r2SCAN+rVV10 predicts that amorphous Si90H10 at 2.382 g/cm³ (remark: a learned potential made the glass; this method failed its lab check; its conductivities tend to be low) has a 100 K thermal conductivity by the Allen-Feldman (AF) method of 0.432 W/(m K), a 150 K thermal conductivity by the Allen-Feldman (AF) method of 0.562 W/(m K), a 200 K thermal conductivity by the Allen-Feldman (AF) method of 0.637 W/(m K), a 250 K thermal conductivity by the Allen-Feldman (AF) method of 0.683 W/(m K), a 400 K thermal conductivity by the Allen-Feldman (AF) method of 0.743 W/(m K) and a 500 K thermal conductivity by the Allen-Feldman (AF) method of 0.759 W/(m K).
r2SCAN+rVV10 gives amorphous Si72Y28 oxynitride with 60% N (remark: a learned potential made the glass; this method failed its lab check; its conductivities tend to be low) a 100 K thermal conductivity by the Allen-Feldman (AF) method of 0.392 W/(m K), a 150 K thermal conductivity by the Allen-Feldman (AF) method of 0.579 W/(m K), a 200 K thermal conductivity by the Allen-Feldman (AF) method of 0.718 W/(m K), a 250 K thermal conductivity by the Allen-Feldman (AF) method of 0.822 W/(m K), a 400 K thermal conductivity by the Allen-Feldman (AF) method of 1.00 W/(m K) and a 500 K thermal conductivity by the Allen-Feldman (AF) method of 1.07 W/(m K).